* N₂OTi₂ (010) surface (space group No. 12): r2SCAN surface energy per unit area 1.1 J/m²